Calculated properties

When an Au interstitial in α-quartz SiO₂ (P3₂21) (charge +2, spin 1/2, about C2 symmetry, nucleus: O with 2 Si at 1.64 to 1.66 Å, 2.47 Å from the atom with the most spin, mean of 2 alike) is calculated with PBEsol on HSE06 geometries (remark: the sign means little, as η is near 1), the oxygen-17 quadrupole coupling constant (QCC) is -4.40 MHz.

We ran DD-PBE0 on HSE06 geometries on a complex of a H interstitial and a F-for-O substitution in monoclinic HfO₂ (charge +1, spin 1/2, on the O site with 3 Hf at a mean 2.08 Å, about C1 symmetry, nucleus: O with 4 Hf at 2.12 to 2.29 Å, 2.13 Å from the atom with the most spin) (remark: this charge is never the stable one; the sign means little, as η is near 1) and found that its oxygen-17 quadrupole coupling constant (QCC) is 0.39 MHz.

When Mg on Al's site next to a vacancy of O in alpha-Al2O3 (R-3c) (charge 0, spin 1/2, about C1 symmetry, nucleus: O with 4 Al at 1.87 to 1.99 Å, 1.94 Å from the atom with the most spin) is calculated with r2SCAN on HSE06 geometries, the oxygen-17 quadrupole coupling constant (QCC) is 1.72 MHz and the ∫(ρ↑ − ρ↓) dV over the atom's Voronoi cell is 0.035 electrons.